At the DFT (r2SCAN) level, NaBeAs (P4/nmm) shows a ΔE<sub>f</sub> of -0.52 eV per atom.